formula, case, method, remark, result
β-Si3N4(0001) slab terminated by 6.0 NH2 and 6.0 NH per square nanometer of surface, "C atom (in C9H24N3Zr; bonded to 2 H, N and C; one of 3 alike) of the adsorbed product of the step N-H* + Zr(NEtMe)4 → N-Zr(NEtMe)3* + HNEtMe, coverage 0.67 per nm²", r2SCAN+rVV10, the product may have lower forms, C-H bond length (min) 1.10 Å; longest C–H bond 1.11 Å; d_C-N 1.46 Å; r(C-C) 1.52 Å; vertical distance above the highest heavy atom of the adsorbate-free surface 3.1 Å
"TiSi2(001) (Strukturbericht C54, clean surface)", "C atom (in C2H6N; bonded to 3 H and N; one of 2 alike) of reacted ZrCp(NMe2)3 (split into C9H17N2Zr (on Si and Ti) and C2H6N (on Ti)), coverage 0.64 per nm²", r2SCAN+rVV10, "the thin slab distorts; the surface is metastable, as it has a lower form; other products may be lower", C-H bond length (min) 1.09 Å; longest C–H bond 1.10 Å; d_C-N 1.46 Å; vertical distance above the highest heavy atom of the adsorbate-free surface 2.9 Å